Computed values

HSE predicts that a C vacancy near the interface of SiO2 on 4H-SiC(11-20) (2.2 Å inside the 4H-SiC as measured from interface 2, site with 4 bonds to Si) (remark: one site in one model; the defect moves or rebonds away from this site) has a total spin moment in charge state +1 of 1 μB, a R_min(Si-Si) across the vacancy (charge +1) of 3.10 angstrom and a largest Hirshfeld-projected spin on any one atom, an C atom, charge state +1 of 0.59 μB.